First-principles data

* monoclinic C18H10Cl2N2O4 (P21/c), at a pressure of 3 GPa: PBEsol+D3 calculated band gap 0.00 eV
* trigonal TiMg2S4 (P-3m1): DD-RSH-CAM calculated band gap 2.91 eV
* Ga2Al8P4Sb5As (C2), -1% biaxial strain in the (001) plane: CHGNet 0.3.0 (machine-learned potential) volume 24.8 Å³ per atom
* tetragonal Al2NiIr2MnNb2 (P-4m2): HSE06 (remark: without LO-TO splitting) highest zone-center phonon 360 cm⁻¹
* C6H9N3S2 (P21): rVV10 (remark: doubtful) hole mass (harmonic mean over directions) 3.627 m_e
* Gd2S3-type Y2O3, at a pressure of 2.5 GPa: HSE06 lattice constant a 5.927 Å, lattice constant b 3.292 Å, lattice constant c 12.82 Å, density 5.995 g/cm³, mean distance to the nearest neighbour 2.250 Å, shortest distance from O to its first shell of neighbours 2.210 Å; vs experiment: Y2O3 (bcc, Ia-3) at ambient pressure: density 5.03 g/cm³
* rhombohedral Sr2NCl (R-3m), lattice fixed to that of Ca2NCl: LDA electron effective mass 0.43 electron masses
* trigonal CuSrTeO6 (P-31c): BEEF-vdW (remark: doubtful: the cells may be in different spin or electronic states, so their differences needn't come from the stated change) density of states within about 0.4 eV of the Fermi level 0.524 states/eV per atom, energy relative to the P312 order 4.236 meV/atom